First-principles data

| Formula | Space group | Method | Result |
|---|---|---|---|
| TiIrCu | No. 63 | DFT-r2SCAN | resistivity × MFP, worst axis 17.3 ×10⁻¹⁶ Ω m² |
| LuFeTeO6 | P-31c | r²SCAN+U | Néel point 4.0 K; magnetic transition temperature from mean-field theory (MFT) 5.3 K; asymptotic Curie temperature -5.3 K; energy span of the magnon dispersion 0.68 meV; maximum spin-wave velocity 0.37 km s⁻¹; slowest spin-wave velocity vsw 0.31 km s⁻¹ |
| Y4RhGa | No. 15 | DFT-r2SCAN | stiffness coefficient c46 -1.2 GPa |
| RuIn3 | No. 136 | DFT-r2SCAN | number of electrons in occupied 4d states per Ru atom 7.5; band center ε_4d − E_VBM of occupied Ru states -1.95 eV; number of electrons in occupied 5s states per In atom 1.1; band center ε_5s − E_VBM of occupied In states -5.33 eV; number of electrons in occupied 5p states per In atom 1.8; band center ε_5p − E_VBM of occupied In states -3.13 eV |